DFT results

compound	system	method	remark	result
unsupported (011) nanosheet comprising 8 cationic layers of orthorhombic Pca21-HfO$_2$	polar c direction, ε$_∥$ = +3% (biaxial), both faces bare, their signs taken from the polarization as cut	r2SCAN+rVV10	not checked against measurements; the film left that phase as it relaxed, and what it became depends on the search	surface excess stress per side of the slab, parallel to the 5.38 Å cell axis (negative if compressive) -6.21 N/m; surface excess stress per side of the slab, at right angles to the 5.38 Å cell axis (negative if compressive) 7.98 N/m; excess shear stress per face along the 5.38 Å cell edge (absolute value) 0.01 N/m
amorphous phase of InGaZnO$_4$ (3 K/ps quench)	Zn atom (bonded to 5 O; 3.04 Å from the defect) at interstitial H (charge -1; as a hydroxyl; nearest metals Zn at 2.3 Å, Zn at 2.5 Å, In at 2.6 Å, In at 2.6 Å and Ga at 3.0 Å)	LAK on r2SCAN geometries	such values missed their lab check; a learned potential made the glass; it may ionize in a larger cell; metals trap two of the electrons, and in HSE06 such forms are almost never as stable as charge +1	zinc-67 quadrupolar coupling C_Q -15.6 MHz
a-SiO$_2$ (4.1 OH/nm²)	band of the Si-O stretch of OH bonded to Si (mixed with the motion of the slab's own bonds; the higher in wavenumber of 2 such; 2 modes per cell) at the reacting site after the step O-H* + Hf(NEtMe)4 → O-Hf(NEtMe)3* + HNEtMe, 1.5 nm² per periodic cell	rev-vdW-DF2	such values missed their lab check in r2SCAN+rVV10; one small patch, and a learned potential made the glass; the product may have lower forms	harmonic freq. (intensity-weighted avg.) 952 cm-1
H2O adsorbed on Ru(0001) precovered with 11.8 O per nm²	1.02 nm² cell	rev-vdW-DF2	the layer rearranges into a higher form than its reference, and a lower one may exist	Bader net charge Q$_{ads}$ 0.13 e; work-function difference between the surface with and without the adsorbate -0.40 eV; highest harmonic vibrational frequency of the adsorbate 3571 cm-1